crystal, symmetry, system, expt., theory, remark, result
D019 WIr3(20-21) surface, -, -, -, DFT-PBEsol, -, surface formation energy 3.37 J/m^2
Ni3PdSi4(012) surface, "P21/m, monoclinic", -, -, DFT-r2SCAN, "on (012), next to Si", dissociative chemisorption energy of H2O with fragments on neighbouring sites at the r²SCAN level -2.06 eV
ordered MgTe0.5Se0.5, "R3m, rhombohedral", As_Te, -, the study of a defect in HSE06 (with r2SCAN+rVV10's lattice and size correction), -, "HSE06 donor charge transition level below the conduction band minimum 2.28 eV; acceptor transition level of the defect above the valence band maximum (HSE06) 0.87 eV; HSE06 ionization energy of the deepest defect level, measured from the nearer band edge 0.87 eV"
Er2O2Se (erbium oxyselenide), "P-3m1, trigonal", -, -, DFT-r2SCAN, -, mass per unit volume 8.91 g/cm³; formation energy ΔEcp relative to the most competing phases -87 meV per atom
CaNb3O6(101) surface, "Immm, orthorhombic", -, -, RPBE, -, ΔE_H (RPBE) -0.10 eV
AgHg2GaTe4, "I-42m, tetragonal", -, -, DFT-r2SCAN, -, electronic part of the relative permittivity at the r²SCAN level 13.45
CoP2O6 (cobalt(II) metaphosphate), "C2/c, monoclinic", (110)-oriented surface, -, r2SCAN+U+rVV10, -, surface formation energy 1.00 J/m^2
BaSm2S4, Pnma, -, -, DFT-HSE06, 4f levels left out, theoretical minimum direct band gap 2.55 eV; theoretical band gap with SOC 2.53 eV
Pb3TiO6, "C2/m, monoclinic", -, -, DFT-r2SCAN, -, shear modulus G 54 GPa; Young modulus 145 GPa
SrCuTeF, "P4/nmm, tetragonal", -, -, "the study of doping limits (r2SCAN, against HSE06's band edges)", -, n-type doping limit below the CBM 1.99 eV; EF − EV at the p-type doping limit -0.61 eV
Mg2Ag5Cd5, "C2/m, monoclinic", -, -, DFT-r2SCAN, -, net magnetization 0.00 μB/atom
Cr2B, I4/mcm, -, -, DFT-r2SCAN, -, elongation of the Wulff shape 1; equilibrium morphology flatness 1.04; average surface energy of the equilibrium crystal shape 3.70 J/m^2; E_f of a 5 nm nanoparticle 0.047 eV per atom; degree of sphericity of the equilibrium crystal habit 0.97; contribution of {001} to the surface area of the equilibrium crystal shape (ECS) 3 %
Cu5Au6(100) surface, "Immm, orthorhombic", -, -, RPBE, -, surface formation energy 0.77 J/m^2
PdSe (palladium monoselenide), "P42/m, tetragonal", -, "band gap 0.2 eV (B34, polycrystal, thermal gap, n-type)", DFT-r2SCAN, -, theoretical Eg 0.00 eV
ordered Cd0.2Zn0.8S, "I-4, tetragonal", -, -, HSE06+D3, -, V/N 20.2 Å³/atom
Ba3SrZr4O12, I4/mmm, -, -, r2SCAN+rVV10, -, bulk modulus K 162 GPa
TiMn3, "Cm, monoclinic", -, -, DFT-r2SCAN, -, largest local moment 3.74 μ_B; μ_0M_s 0.00 T; magnitude of the spin polarization at the Fermi level 0.00 %
ordered AgGa0.5Al0.5Se2(121) surface, "I-4, tetragonal", -, -, DFT-r2SCAN, -, surface formation energy 0.49 J/m^2
Pd2Bi3Te, P-3m1, -, -, r2SCAN+rVV10, -, bulk modulus K 53 GPa
Ti11Se4, "C2/m, monoclinic", -, -, DFT-r2SCAN, -, mass per unit volume 5.62 g/cm³; formation energy ΔEcp relative to the most competing phases 1 meV per atom; atomization energy per atom 4.86 eV per atom; density of states at the Fermi level 0.56 per eV per atom
Mg15PbSn16P32, "I-4, tetragonal", -, -, r2SCANh, -, theoretical Eg 1.08 eV
CdGaAsS, "R3m, rhombohedral", -, -, r2SCAN+rVV10, -, net magnetization 0.00 μB/atom
CdInGaO4, "Cmcm, orthorhombic", -, -, DFT-HSE06, -, theoretical minimum direct band gap 2.40 eV; theoretical band gap with SOC 2.34 eV
Mn2Pt5Ga, Cmmm, -, -, DFT-r2SCAN, -, mass per unit volume 16.11 g/cm³; formation energy ΔEcp relative to the most competing phases -30 meV per atom; atomization energy per atom 5.37 eV per atom; density of states at the Fermi level 0.28 per eV per atom
ordered GeTe0.875Se0.125, "R3m, rhombohedral", -, -, DFT-HSE06, -, theoretical Eg 0.63 eV
NaFeN, "P63mc, hexagonal", -, -, DFT-r2SCAN, -, net magnetization 0.00 μB/atom
RbGd2AgS4, "Cmcm, orthorhombic", -, -, r2SCAN+rVV10, -, E_f -1.84 eV per atom
ErIrPb, "P-62m, hexagonal", -, -, DFT-r2SCAN, -, mass per unit volume 14.61 g/cm³; formation energy ΔEcp relative to the most competing phases 31 meV per atom; density of states at the Fermi level 0.53 per eV per atom
AgCuGa2Se4, "I-4, tetragonal", -, -, DFT-r2SCAN, -, electronic part of the relative permittivity at the r²SCAN level 8.95
BeCdGe2As4, "I-42m, tetragonal", -, -, DFT-HSE06, -, E_f -0.14 eV per atom
Pd3P2S8 (palladium thiophosphate), "P-3m1, trigonal", -, -, r2SCAN+rVV10, -, E_f -0.38 eV per atom
Y2ZrO5, "P21/c, monoclinic", -, -, PBE0, -, E_f -3.66 eV per atom